First-principles data

Compound; Space group; Case; Method; Remark; Result; experiment
rhombohedral InGaNSb; R3m, rhombohedral; Ga-site Cd, substituted fraction x = 1/7; r2SCAN; doubtful; substitutional energy 1.1 eV; -
SnSi3; Fmm2; -; PBE; -; "cell length a 4.050 Å; b 9.706 Å; cell parameter along the c axis 10.26 Å; density 3.343 g cm⁻³; mean NN distance 2.432 Å; minimum interatomic distance excluding H atoms 2.385 Å"; -
orthorhombic Si₃C(100) surface; Pmn2₁, orthorhombic; 6.7 Å thick film; PBEsol; -; "mean NN distance 1.846 Å; extent of the slab's atomic coordinates along the surface normal 5.097 Å; min. internuclear distance 1.775 Å"; -
hexagonal MoN; P6₃/mmc, hexagonal; Mo-site Ti (site 1 of 2), substituted fraction x = 1/16; PET-OMAD-S (machine-learned potential); -; substitutional energy -3.1 eV; -
tetragonal LaCuOSe(100) surface; P4/nmm, tetragonal; 4.0 Å thick film; HSE06; -; theoretical minimum direct energy gap 2.082 eV; bulk LaCuOSe (P4/nmm): band gap = 2.8 eV (direct)
WS₂; -; S-site Se in a sheet, substituted fraction x = 1/24; PBE; doubtful; electron affinity (EA) 3.8 eV; -
tetragonal GaAl₂P₃(100) surface; I4̄m2, tetragonal; 7.8 Å thick film; HSE06@PBE; -; theoretical band gap 2.1 eV; -
tetragonal IrPdGe(100) surface; P4/nmm, tetragonal; 9.7 Å thick film; r2SCAN; -; vacuum work function 5.0 eV; -
ZrSnS4; P2/m; sheet, 3 layers; rVV10; doubtful: the gap is so narrow that the bands may be crossed or inverted; theoretical band gap 0.1 eV; -
monoclinic LuAlGa₂O₆; Cm, monoclinic; -; PBEsol; -; conduction-band effective mass 0.32 m₀; -
monoclinic MgCdZn₂O₄; Cm, monoclinic; Zn-site Cu (site 2 of 2), substituted fraction x = 1/8; PBEsol; -; "net μ_spin per cell 1 μ_B; max. atomic spin moment ms 0.543 μ_B"; -
GaAlSb2; Cm; -; r2SCAN; -; "near-Fermi-level density of states (DOS, window half-width ≈ 0.2 eV) 0.378 states/eV per atom; Fermi-surface average of vF 9.488 10⁵ m/s"; -
trigonal ordered Hg₀.₅Zn₀.₅O(112̄0) surface; P3m1, trigonal; 6.8 Å thick film; PBE0+D3(BJ); -; electron affinity (EA) 4.4 eV; -
cubic Li₃Ca; Pm3̄m, cubic; -; PBEsol; -; "density 0.950 g cm⁻³; mean NN distance 3.351 Å; cell length a 4.739 Å; average bond length from Ca to its 12 closest atoms 3.351 Å; average bond length from Li to its 12 closest atoms 3.351 Å"; -
Nb3VN4; P-6m2; -; PBE; -; V/N 10 Å³ per atom; -
hexagonal Ni₂AsBi(112̄0) surface; P6̄m2, hexagonal; 7.6 Å thick film; PBEsol; -; "mean NN distance 2.415 Å; extent of the slab's atomic coordinates along the surface normal 6.220 Å; min. internuclear distance 2.324 Å"; -
Na2TaNbO6; R3; Zn substituting for Na (site 2 of 2), 1 in 6; PBE; -; "cell length a 5.488 Å; cell parameter along the c axis 13.84 Å; average distance from the dopant site to its 6 nearest neighbors 2.379 Å; change in cell volume per atom -1.948 %"; -
H-LaBO3; P21/m; (010) surface, 7.7 Å film; PBE; -; "mean NN distance 1.572 Å; extent of the slab's atomic coordinates along the surface normal 7.084 Å; min. internuclear distance 1.366 Å"; -
CdHg4ZnSe6; Cm; -; PBEsol; -; ΔHf -0.3 eV per atom; -
monoclinic ordered NbBr₃.₅Cl₀.₅; Cm, monoclinic; -; HSE06+D3(BJ)-ATM; -; theoretical band gap 1.8 eV; -
zinc-blende AlN(110) surface; -; 9.3 Å thick film; r2SCAN; -; ionization energy 5.9 eV; AlN (P63mc): ionisation energy = 9.5 eV (air-exposed epitaxial film, unchanged after sputter and anneal, synchrotron ARUPS)
tetragonal GePb₂(100) surface; I4̄m2, tetragonal; 9.3 Å thick film; PBE; doubtful; near-Fermi-level density of states (DOS, window half-width ≈ 0.2 eV) 0.477 states/eV per atom; -
C15 ScNi₂; -; -; r2SCAN; doubtful: the average over energy may be far from the value at the Fermi level itself, and can even change the other way; near-Fermi-level density of states (DOS, window half-width ≈ 0.4 eV) 0.721 states/eV per atom; -
trigonal Cd₃SSeTe(112̄0) surface; P3m1, trigonal; 6.6 Å thick film; HSE06; -; electron affinity (EA) 3.8 eV; -
monoclinic NbWGe₂Si₂; Cm, monoclinic; -; PBEsol; -; min. internuclear distance 2.644 Å; -
trigonal C₇Si; P3m1, trigonal; -; non-SCC DFTB+LJ (tight binding); -; theoretical band gap 5.0 eV; -
monoclinic SnGeS₂Se₂; Pm, monoclinic; ultrathin sheet, 2 ML; PBE+D3(BJ); -; cleavage energy 0.4 J/m2; -
BN; F-43m; (110) surface, 10.2 Å film; non-SCC DFTB+LJ (tight binding); -; surface energy γ 1.7 J/m2; -
monoclinic TiTaGe₂Si₂; C2, monoclinic; -; PET-OMAD-S (machine-learned potential); -; "GH 107.3 GPa; Hill Young's modulus EH 259.4 GPa; Poisson's ratio (Hill) 0.209; polycrystalline longitudinal elastic wave velocity vl 6.032 km s⁻¹; polycrystalline transverse sound velocity 3.658 km s⁻¹; Debye temperature from elastic constants 489.6 K"; -
ZrMoS4; Pmma; -; PBE+D3(BJ); -; ΔHf -1.1 eV per atom; -
monoclinic FeNi₆(100) surface; C2/m, monoclinic; 12.4 Å thick film; PET-OMat-S (machine-learned potential); -; surface energy γ 2.3 J/m2; -
K2NiF4-type Ba₂RuO₄; -; -; PBEsol; -; V/N 15 Å³ per atom; -